DFT results

| formula | space group | functional | formation energy [eV atom⁻¹] |
|---|---|---|---|
| tetragonal GeRu4Sc5 | P4/mmm | r2SCAN | -0.6 |
| trigonal CI2Sc2 | P-3m1 | r2SCAN+rVV10 | -1.1 |